bare Rh(111), Cl atom (bonded to Nb) of intact adsorbed NbCl5, coverage 1.01 per nm² by r²SCAN ΔSCF on r²SCAN+rVV10 geometries (remark: not checked against measurements; at best metastable, as a reacted form is lower) → initial-state part of the Cl 2p3/2 shift (relative to Cl bonded to Nb in gaseous NbCl5, 2.27 Å from its heavy neighbour, after adding the adsorbate-free surface's work function) -1.53 eV
bare ruthenium(0001), reaction AlEt3 → AlC4H9* + C2H5* + H* (in which further bonds part too; AlEt3 = triethylaluminium), 1.01 nm² periodic slab model by r²SCAN+rVV10 (remark: not checked against measurements) → reaction energy (from the separated reactants to the adsorbed products) -3.77 eV